According to r2SCAN, the (001) surface of rock-salt GaTe (Fm-3m) (11.6 Å film) has a near-Fermi-level density of states (DOS, window half-width ≈ 0.2 eV) of 0.342 states/eV per atom.